Computed values

Crystal	Symmetry	Case	Functional	Remark	Result
cubic Rh	Fm-3m, cubic	lattice vacancy	r2SCAN	this method missed its lab check on diffusion in compounds, but not in pure metals	formation energy E_f 1.80 eV
H-terminated Si(111) (one H per surface Si) after addition of 0.9 HCl per nm²	-	recoil ejection of Cl from the surface, T = 0 K, cell area A = 1.15 nm², outward recoil ⊥ surface, Cl bound to 1 surface Si, height −0.15 Å relative to the topmost atom	HSE06 on r²SCAN geometries	the same calculation in r2SCAN missed its lab check on differences between elements' cohesive energies	vertical dissociation energy for removing a neutral chlorine atom at fixed geometry 4.16 eV
surface reaction TiI4* + AlH3* → AlH3I* + TiI3* on the Al-terminated γ-TiAl(110) surface	-	-	r²SCAN+rVV10//rev-vdW-DF2	the same calculation in rev-vdW-DF2 missed its lab check; the energy of spin polarization is rev-vdW-DF2's; an adsorbed state has a lower form, perhaps behind a barrier; only an estimate, as no saddle converged; the slab's lower magnetic state isn't used; further bonds break past the saddle; the top lies below the separated reactants or products	E_act vs. separately adsorbed reactants -0.09 eV
monoclinic ZrO2(-111), hydroxylated (4.5 bridging OH per nm²)	-	Mo(CO)6 adsorbed, 1.33 nm² supercell	r²SCAN+rVV10	-	shortest distance from the molecule's O to the surface's Zr 2.62 Å; Bader charge of the adsorbate -0.03 e
gaseous RuCpMe(CO)⁻	-	doublet, anion of: carbonyl(cyclopentadienyl)(methyl)ruthenium	ωB97X-D3(BJ)	-	length of the shortest bond between central Ru and ligand C 1.812 Å; longest Ru(center)–C(ligand) distance 2.308 Å; C–Ru–C valence angle 93 °; ∠(C–Ru–Cp)_min 130 °; max ∠(C–Ru–Cp) 135 °
bare Ru(0001)	-	reaction MoO2Cl2 → MoOCl2* + O* at a full inhibitor layer of butanethiol (bound by BuSH → C4H9S* + ½ H2; 5.7 per nm²), 1.57 nm² cell	optB88-vdW//r²SCAN+rVV10	not checked against measurements; the inhibitors move aside, over an unknown barrier; the top may be a constrained point on the way into the layer	ΔETS (vs. separated reactants) 1.28 eV; ΔETS, inhibited minus uninhibited surface, each at its best site 3.75 eV
gaseous CoI	-	-	ωB97M(2)//PBE0-D3(BJ)	spin-orbit coupling is treated only roughly	open-shell broken-symmetry singlet energy relative to the triplet 69.9 kJ mol⁻¹
a-Si3N4 surface bearing 4.3 NH2 groups and 4.3 NH groups per nm²	-	reaction [C5H7O2]* + MoCl5 → Cl* + [C5H7O2]MoCl4 at a full inhibitor layer of acetylacetone (enol) (bound by Hacac + NH2* → C5H7O2* + NH3; 3.4 per nm²), 1.16 nm² supercell	rev-vdW-DF2//r²SCAN+rVV10	not checked against measurements; a higher saddle may lie on the way; from a constrained structure, not a true saddle; its edge-sharing tetrahedra may be unusually reactive; one patch of a glass that a learned potential made; the slab has a lower form	ΔETS (vs. separated reactants) 2.62 eV; barrier height measured from the adsorbed state 3.96 eV